r2SCAN gives the TiVO4(100) surface (I-4m2) (3.8 Å thick film) a largest spin moment on one atom of 0.685 μB.
revPBE predicts that the BeTe(110) surface (F-43m) (5.9 Å thick film) has an electron affinity of 4.34 eV.
LDA gives the Ru(0001) surface (6.4 Å thick film) a surface energy of 3.11 J/m2.
PBEsol gives a two-dimensional structure of Al4In2Te3Se3 (remark: doubtful) an ionization energy of 5.35 eV.
RPBE predicts that rutile VO2 has a density of states within about 0.2 eV of the Fermi level of 0.466 states/eV per atom, a spin polarisation near the Fermi level of 98.51 % and a largest spin moment on one atom of 1.042 μB.
PBE predicts that the ScVGe4(110) surface (F222) (4.4 Å thick film) has a work function of 4.13 eV.
LDA gives a neutral missing S atom (site 1 of 4) in 8H-ZnS (S-rich limit, 48-atom supercell) (remark: doubtful: it includes the strain energy of another functional's geometry) a defect formation energy of 4.37 eV.
vdW-DF gives a sheet of LaOBiS2 (P4/nmm) (1 layer) an electron affinity of 4.23 eV.
PBE gives the AgNiAl(110) surface (I4mm) (10.6 Å thick film) a density of states within about 0.2 eV of the Fermi level of 0.531 states/eV per atom.
PBEsol gives the (010) surface of HfZrO4 (P21/m) (7.1 Å film) a surface energy of 1.14 J/m2.
PW91 predicts that the (110) surface of fluorite-type CoSi2 (Fm-3m) (9.4 Å film) has a density of states within about 0.2 eV of the Fermi level of 0.534 states/eV per atom.
LDA predicts that FePdNi (Imm2) has a density of states within about 0.2 eV of the Fermi level of 0.750 states/eV per atom, a mean Fermi velocity of 3.649 10⁵ m/s, a spin polarisation near the Fermi level of -56.47 % and a largest spin moment on one atom of 2.821 μB.
rVV10 gives a two-dimensional structure of TaWMo2Se8 (remark: doubtful: it includes the strain energy of another functional's geometry) an energy of formation of -0.44 eV/atom.
r2SCAN predicts that the scheelite-type CaZnF4(001) surface (8.2 Å thick film) has an ionization energy of 8.61 eV.
PBE predicts that the corundum-type In2O3(0001) surface (9.8 Å thick film) has a surface energy of 1.03 J/m2.
r2SCAN predicts that the rock-salt RbF(001) surface (11.5 Å thick film) has an ionization energy of 6.04 eV.
r2SCAN+D3(BJ) predicts that a two-dimensional structure of Ga4Se3S (Cm) (2 ML) has a cleavage energy of 0.27 J/m2.
rev-vdW-DF2 predicts that the BaAl2Te4(100) surface (I422) (4.2 Å thick film) has an ionization energy of 5.26 eV.
PBE gives L12 AgPt3 (Pm-3m) a density of 18.03 g/cm³, a mean distance to the nearest neighbour of 2.826 Å, a lattice constant a of 3.997 Å, a mean distance from Ag to its 12 nearest neighbours of 2.826 Å and a mean distance from Pt to its 12 nearest neighbours of 2.826 Å. As measured, it has a = 3.89 Å (L1_2).
PW91 gives a two-dimensional structure of GeSSe (P3m1) (layer count 1) (remark: doubtful: the gap is so narrow that the bands may be crossed or inverted) a calculated band gap of 0.07 eV.
PBEsol gives the NbMoN2(11-20) surface (P-6m2) (5.9 Å thick film) a surface energy of 2.03 J/m2.
SevenNet-0 (machine-learned potential) gives Sn3Si5 (Pm) a shear modulus (Hill average) of 17.33 GPa, a Young's modulus (Hill average) of 47.16 GPa, a Poisson's ratio (Hill average) of 0.361 and a Vickers hardness (empirical estimate) of 2.616 GPa.
HSEsol predicts that the (11-20) surface of InGa4As4Sb (R3m) (4.1 Å film) has an ionization energy of 5.57 eV.
PBE gives the WAs2(110) surface (C2/m) (9.3 Å thick film) a work function of 4.76 eV.
PBE predicts that a (001) film of Ti2Ag (about 12 Å thick, with Hf for the outermost Ti) has a density of states within about 0.2 eV of the Fermi level of 1.057 states/eV per atom.
PBE gives a Sb-for-Se substitution (next to 3 W) in TaWSe4 (P-6m2) (+0.5% (0001) epitaxial strain, dopant fraction 1/16) (remark: doubtful: it includes the strain energy of another functional's geometry) a substitution energy of 2.24 eV.
r2SCAN gives a neutral missing Zn atom in CdZnSSe (Pmm2) (32-atom supercell, elemental reference states) (remark: doubtful: it includes the strain energy of another functional's geometry) a defect formation energy of 4.19 eV.
HSEsol gives the W2MoSi6(001) surface (C222) (19.8 Å thick film) a calculated band gap of 0.00 eV.
PBEsol gives the Ag(001) surface (8.1 Å thick film) a surface energy of 1.11 J/m2. Experimentally, Ag (Fm-3m) has a mean surface energy of 1.14 J/m² (crystal-vapour).
TPSS gives the AlBN2(11-20) surface (P3m1) (7.1 Å thick film) an ionization energy of 4.92 eV.
PBE+D3(BJ) gives the (100) surface of SnSiO4 (Pmn21) (6.0 Å film) (remark: doubtful: it includes the strain energy of another functional's geometry) a surface energy of 1.03 J/m2.
HSE06@PBE predicts that a two-dimensional structure of In6Se5S (Cm) (layer count 1) has a calculated band gap of 2.36 eV.